{"formula": "β-Nb₂C", "case": "dilute V dopant", "xc": "r2SCAN meta-GGA", "V solution energy E_sol [eV]": 0.18, "V solution enthalpy at saturation [eV]": 0.39, "volume change per V solute atom [Å^3]": -4.3}
{"formula": "trigonal Ir₃Si₂", "sg": "P3̄m1", "case": "dilute V dopant", "xc": "DFT (PBEsol)", "V solution energy E_sol [eV]": -0.48, "V solution enthalpy at saturation [eV]": 1.09, "volume change per V solute atom [Å^3]": 1.9}